| formula | symmetry | functional | result |
|---|---|---|---|
| rhombohedral Co2Te3 | R-3c | r²SCAN | magnetisation 0.22 T; spin polarisation at Fermi level 43 % |
| tetragonal Fe5Si3 | I4/mcm | r²SCAN | electrons per atom (filled shells, Fe 3d) 6.9; band centre from the Fermi level (filled shells, Fe 3d) -2.65 eV; electrons per atom (filled shells, Si 3p) 3.1; band centre from the Fermi level (filled shells, Si 3p) -4.80 eV |
| trigonal Ba3Pb2ThO9 | P-3m1 | r²SCAN | calculated least direct gap 1.41 eV; calculated band gap with spin-orbit coupling 1.18 eV |
| orthorhombic Co3Cu2Ga8 | Cmmm | r²SCAN | nearest neighbours (Co–Ga) 2.41 Å; nearest neighbours (Cu–Ga) 2.43 Å |
| cubic Co5PtS8 | F-43m | r²SCAN | log moment slope with log volume 2.98; hydrostatic bulk modulus 121 GPa |
| C9H3FMn2O6 | C2/c | r2SCAN+rVV10 shifted to the HSE06 gap | onset of direct absorption at 1 per μm 3.81 eV; calculated onset above band gap 0.11 eV; onset of direct absorption at 10 per μm 5.26 eV; direct absorption at 589 nm 0.00 per μm; efficiency of an ideal solar cell 0.5 μm thick by direct absorption 0.2 % |
| triclinic Mn2RuIr6 | P-1 | r²SCAN | volume 13.9 Å³ per atom |
| Tl2GeBr4 | C2/m | r2SCAN+rVV10 | field gradient Vzz (Tl) -4.06 ×10²¹ V/m²; field gradient's asymmetry (Tl) 0.93; field gradient Vzz (Ge) -1.99 ×10²¹ V/m²; field gradient's asymmetry (Ge) 0.59; quadrupole coupling size (Ge) 9.44 MHz; highest NQR line (Ge) 1.53 MHz |
| rhombohedral K5AgBi2 | R-3m | r2SCAN with spin–orbit coupling | valence spin splitting 0.00 meV; valence spin splitting coefficient α 0.00 eV Å; conduction spin splitting 0.00 meV; conduction spin splitting coefficient α 0.00 eV Å |
| rhombohedral YPd4Zn2Al | R-3m | r²SCAN | nearest neighbours (Pd–Al) 2.45 Å; nearest neighbours (Pd–Zn) 2.62 Å; nearest neighbours (Y–Pd) 2.88 Å |
| cubic K4AgMg3F12 | Im-3m | HSE06 | sizes of the largest moments within atomic spheres (Ag) 0.65 μB |
| Sr2TiMoO6 | C2/m | HSE06 | calculated least direct gap 0.78 eV |